HSEsol+SOC run on Hf2AlB6, (10-10) film, about 9 Å thick ({11-20} on the underlying hexagonal axes), with Ti for the outermost Hf finished: calculated band-gap energy = 0.00 eV
r²SCAN run on NOZr6 (R32) finished: lattice parameter a = 5.656 Å, c lattice constant = 31.41 Å
r²SCAN run on BaCoGe2Rh(100) slab (I-4m2), film 6.1 angstroms in thickness finished: mean NN distance = 2.519 Å, z_max − z_min of the slab's atomic positions = 4.809 Å, minimum interatomic distance = 2.230 Å
r²SCAN+rVV10 run on FeO4Se(100) slab (Pmn21), film 11.9 angstroms in thickness (remark: not the ground state) finished: net magnetic moment μ = 0.67 μ_B/atom